According to r2SCAN+rVV10, W_2 cluster on the clean distorted cubic TaN(100) surface (lowest form found, unreacted with the surface) (remark: this method missed its lab check; rests on an intact structure that is metastable against reacting with the surface; the slab's magnetism may be an artefact; a soft, vacancy-free slab, unlike the real crystal) has a per-atom dissociation energy of the supported cluster into isolated adatoms of 0.98 eV, an energy to remove one atom from the cluster as an isolated adatom of 1.96 eV, an excess energy per atom relative to the bulk metal of 3.17 eV and a cluster binding energy per atom with respect to atoms in vacuum (> 0 if bound) of 5.18 eV.
According to RPBE, a 3-atom In cluster on bare tetragonal W2N(001), of the β-Mo2N type (lowest form found, unreacted with the surface) (remark: the same calculation in r2SCAN+rVV10 missed its lab check; the surface is metastable, as it has a lower form) has a per-atom dissociation energy of the supported cluster into isolated adatoms of -0.01 eV, an energy to remove one atom from the cluster as an isolated adatom of 0.19 eV and a cluster binding energy per atom with respect to atoms in vacuum (> 0 if bound) of 2.50 eV.
At the r2SCAN+rVV10 level, a cluster of 2 aluminum atoms on the ruthenium (0001) surface with a quarter monolayer of oxygen ordered (2×2) in hcp hollow sites (lowest form found, unreacted with the surface) (remark: this method missed its lab check; rests on an intact structure that is metastable against reacting with the surface; the slab's magnetism may be an artefact) shows a per-atom dissociation energy of the supported cluster into isolated adatoms of -0.01 eV, an energy to remove one atom from the cluster as an isolated adatom of -0.01 eV, an excess energy per atom relative to the bulk metal of -0.36 eV and a cluster binding energy per atom with respect to atoms in vacuum (> 0 if bound) of 4.10 eV.
According to RPBE, W(110)-supported Al6 cluster (lowest form found, unreacted with the surface) (remark: the same calculation in r2SCAN+rVV10 missed its lab check) has a per-atom dissociation energy of the supported cluster into isolated adatoms of 0.33 eV, an energy to remove one atom from the cluster as an isolated adatom of 0.41 eV, an excess energy per atom relative to the bulk metal of -0.75 eV, a cluster binding energy per atom with respect to atoms in vacuum (> 0 if bound) of 3.91 eV, a reaction energy for dissociation into adsorbed fragments of 4 and 2 atoms of 0.43 eV and a reaction energy for dissociation into adsorbed fragments of 3 and 3 atoms of 0.57 eV.
At the HSE06+D3(BJ)//r2SCAN+rVV10 level, an adsorbed tungsten cluster of 6 atoms on single-layer MoSe2 (lowest form found, unreacted with the surface) (remark: the same calculation in r2SCAN+rVV10 missed its lab check; rests on an intact structure that is metastable against reacting with the surface) shows a per-atom dissociation energy of the supported cluster into isolated adatoms of 3.11 eV and a reaction energy for dissociation into adsorbed fragments of 4 and 2 atoms of 6.20 eV.
According to rev-vdW-DF2, a 2-atom Ni cluster on bare monoclinic HfO2(-111) (lowest form found, unreacted with the surface) (remark: the same calculation in r2SCAN+rVV10 missed its lab check; rests on an intact structure that is metastable against reacting with the surface) has a per-atom dissociation energy of the supported cluster into isolated adatoms of 0.86 eV and an energy to remove one atom from the cluster as an isolated adatom of 1.72 eV.
According to RPBE, Ti(0001)-supported Sb6 cluster (lowest form found, unreacted with the surface) (remark: the same calculation in r2SCAN+rVV10 missed its lab check; a larger cell may hold a lower, longer shape; the slab's magnetism may be an artefact; a cluster changed between flat and heaped in this method) has a per-atom dissociation energy of the supported cluster into isolated adatoms of -0.12 eV, a cluster binding energy per atom with respect to atoms in vacuum (> 0 if bound) of 3.84 eV, a reaction energy for dissociation into adsorbed fragments of 4 and 2 atoms of -0.24 eV and a reaction energy for dissociation into adsorbed fragments of 3 and 3 atoms of -0.32 eV.
At the PBEsol level, a 4-atom Al cluster on hydroxylated α-Al2O3(0001), with 15.3 bridging OH per nm² (lowest form found, unreacted with the surface) (remark: the same calculation in r2SCAN+rVV10 missed its lab check; may include a change of the surface itself; a cluster changed between flat and heaped in this method; the flat form isn't level) shows a per-atom dissociation energy of the supported cluster into isolated adatoms of 1.02 eV, an excess energy per atom relative to the bulk metal of 1.47 eV, a cluster binding energy per atom with respect to atoms in vacuum (> 0 if bound) of 2.34 eV and a reaction energy for dissociation into adsorbed fragments of 2 and 2 atoms of 2.80 eV.
According to PBEsol, Ta 2-atom cluster on dimerized Si(100)-(2×1) carrying a single H on every dimer atom (lowest form found, including any reaction with the surface) (remark: the same calculation in r2SCAN+rVV10 missed its lab check; it reacts with the surface, and a lower structure may well be missing) has a per-atom dissociation energy of the supported cluster into isolated adatoms of 0.75 eV, an excess energy per atom relative to the bulk metal of 2.27 eV and a cluster binding energy per atom with respect to atoms in vacuum (> 0 if bound) of 6.66 eV.
According to PBEsol, an adsorbed tungsten cluster of 5 atoms on single-layer WSe2 (lowest form found, unreacted with the surface) (remark: the same calculation in r2SCAN+rVV10 missed its lab check; rests on an intact structure that is metastable against reacting with the surface) has a per-atom dissociation energy of the supported cluster into isolated adatoms of 3.89 eV, an energy to remove one atom from the cluster as an isolated adatom of 4.99 eV and a reaction energy for dissociation into adsorbed fragments of 3 and 2 atoms of 6.73 eV.
At the HSE06+D3(BJ)//r2SCAN+rVV10 level, Co_2 cluster on the clean GaAs(110) surface (lowest form found, including any reaction with the surface) (remark: the same calculation in r2SCAN+rVV10 missed its lab check; an atom lies within the surface; it reacts with the surface, and a lower structure may well be missing; the program warned about an electronic state) shows a per-atom dissociation energy of the supported cluster into isolated adatoms of 0.44 eV and a cluster binding energy per atom with respect to atoms in vacuum (> 0 if bound) of 2.77 eV.
According to PBEsol, a 4-atom Ru cluster on monolayer MoS2 (lowest form found, unreacted with the surface) (remark: the same calculation in r2SCAN+rVV10 missed its lab check) has a per-atom dissociation energy of the supported cluster into isolated adatoms of 1.29 eV, an energy to remove one atom from the cluster as an isolated adatom of 1.79 eV, an excess energy per atom relative to the bulk metal of 2.72 eV and a cluster binding energy per atom with respect to atoms in vacuum (> 0 if bound) of 5.05 eV.